DFT results

compound & symmetry & case & method & remark & result \\
\hline
Pd3Au & Pmmn & Au-197 Mossbauer data & DFT-r2SCAN & - & quadrupole splitting (Au) -0.12 mm/s; field gradient Vzz (Au) -1.01 ×10²¹ V/m²; field gradient's asymmetry (Au) 0.96 \\
P-3m1 HfTe2(0001) on R3m GeTe(11-20) & - & - & r2SCAN+rVV10 with HSE06 band edges & this method failed a lab check: a barrier's change between two metals on one substrate & hole barrier -0.07 eV \\
Ca3Ni6Pd2Pt & R-3m & - & DFT-r2SCAN & - & field gradient Vzz (Pt) -31.9 ×10²¹ V/m²; field gradient's asymmetry (Pt) 0.00 \\
Ca6IrZn & Amm2 & - & DFT-r2SCAN & - & field gradient Vzz (Ir) 4.39 ×10²¹ V/m²; field gradient's asymmetry (Ir) 0.41; quadrupole coupling size (Ir) 86.5 MHz; highest NQR line (Ir) 44.5 MHz \\
TaAuAl & P4/nmm & - & DFT-r2SCAN & - & field gradient Vzz (Au) -20.7 ×10²¹ V/m²; field gradient's asymmetry (Au) 0.00 \\
a-SnO2 & - & Mn_Sn defect, mean over sites & DFT-HSE06 & this method failed its lab check; a learned potential made the glass & transition level above valence band (0/-1) 1.95 eV; transition level below conduction band (0/-1) 0.36 eV \\
Ba3Sn2 & P4_32_12 & - & HSE06+SOC & - & undoped carriers of each sign (300 K) 1.1e+14 per cm³ \\
antiperovskite Mn3PdN & - & - & r2SCAN+SOC & - & magnetic anisotropy constant 0.14 MJ/m³; magnetic anisotropy energy 0.019 meV per magnetic atom \\
Ti2VPd9 & P4/mmm & - & r2SCAN+SOC & - & magnetic anisotropy constant -0.030 MJ/m³; magnetic anisotropy energy -0.033 meV per magnetic atom \\
CaLa2Ru & R3m & - & DFT-r2SCAN & - & plasma frequency 2.21 eV; rms Fermi velocity 3.39 ×10⁵ m/s; resistivity times mean free path 35.5 ×10⁻¹⁶ Ω m²; lowest plasma frequency 2.16 eV; highest plasma frequency 2.30 eV; resistivity times mean free path along best axis 33.0 ×10⁻¹⁶ Ω m² \\
Rb2CoPdO4 & Amm2 & - & r2SCAN+SOC & - & magnetic anisotropy constant 0.20 MJ/m³; magnetic anisotropy energy 0.20 meV per magnetic atom \\
CaLa4Pt4 & I4/m & - & DFT-r2SCAN & - & field gradient Vzz (Pt) -12.0 ×10²¹ V/m²; field gradient's asymmetry (Pt) 0.31 \\
CuInW2O8 & C2/c & W on In's site, in the growth that favours it most & r2SCAN with HSE06 band edges & - & formation energy with Fermi level at valence band top (charge +2) 1.56 eV; formation energy with Fermi level at valence band top (charge +1) 2.28 eV; formation energy with Fermi level at valence band top (charge 0) 3.36 eV \\
CePd2Al2 & P4/nmm & - & DFT-r2SCAN & - & width of hyperbolic range 0.00 eV \\
Tm3B5O12 & Pmna & Tm_i defect, in the growth that favours it most & r2SCAN with HSE06 band edges & - & formation energy with Fermi level at valence band top (charge +2) -1.35 eV \\
Ba8PtS3I4 & R-3m & - & r2SCAN+rVV10 & - & formation energy -1.85 eV per atom \\
titanite-type CaGe2O5 & C2/c & Cl on O's site, site 8f at 0.19 0.44 0.93, in the growth that favours it most & r2SCAN with HSE06 band edges & further charges may be stable & formation energy with Fermi level at valence band top (charge +1) -1.13 eV \\
CoPt5 & C2/m & - & DFT-r2SCAN & - & mean Bader charge (Co) 0.73 e; mean Bader charge (Pt) -0.15 e \\
YCr2C2 & Fddd & - & DFT-r2SCAN & With all its spins parallel, the crystal lies 48 meV per spin above this order in r2SCAN, which is far more than in the model. So its spins don't follow the model, and none of these values can be relied on & Curie Weiss temperature 629 K \\
PbY2IrO8 & Cmmm & - & DFT-HSE06 & - & calculated band gap 0.80 eV \\
NbCrB3 & Cmcm & - & r2SCAN+SOC & - & magnetic anisotropy constant 0.054 MJ/m³; magnetic anisotropy energy 0.015 meV per magnetic atom \\
Cr2Ni5Rh & Immm & - & r2SCAN+SOC & - & orbital moments (spins along a, Rh) 0.049 μB; orbital moments (spins along c, Rh) 0.053 μB \\
SrNiIrAs2 & I-4m2 & - & DFT-r2SCAN & - & field gradient Vzz (Ir) 3.21 ×10²¹ V/m²; field gradient's asymmetry (Ir) 0.00; quadrupole coupling size (Ir) 63.3 MHz; highest NQR line (Ir) 31.6 MHz \\
KHSeO3 & P-1 & at 300 K & DFT-r2SCAN & - & frequency below which heat is carried (90%) 159 cm-1 \\
ilmenite-type ZnTiO3 & R-3 & N_O defect, in the growth that favours it most & r2SCAN with HSE06 band edges & further charges may be stable & formation energy with Fermi level at valence band top (charge +2) -0.54 eV \\
Rb2LiMnBr5 & Cmc2_1 & - & r2SCAN+U+rVV10 & - & mean spins with what they induce (Mn) 5 μB \\
MnPd15Au4 & P4/mmm & - & r2SCAN+SOC & - & orbital moments (spins along c, Mn) 0.014 μB; orbital moments (spins along a, Mn) 0.015 μB \\
Cs2KNp2O7 & P21 & - & DFT-r2SCAN & - & volume 18.5 Å³ per atom \\
AgGeF6 & P-1 & - & DFT-r2SCAN & - & rms displacement along one axis at 0 K (Ag) 0.041 Å; rms displacement along one axis at 0 K (Ge) 0.039 Å; rms displacement along one axis at 0 K (F) 0.066 Å \\
CuAuF6 & P2_1/c & - & DFT-r2SCAN & - & rms displacement along one axis at 0 K (Cu) 0.038 Å; rms displacement along one axis at 0 K (Au) 0.030 Å; rms displacement along one axis at 0 K (F) 0.066 Å \\
CuAuSb3 & P-6c2 & - & DFT-r2SCAN & - & field gradient Vzz (Au) -13.9 ×10²¹ V/m²; field gradient's asymmetry (Au) 0.00 \\
NiAu2AlO6 & C2/c & - & r2SCAN+U & - & quadrupole coupling size (Au) 171 MHz; highest NQR line (Au) 92.2 MHz \\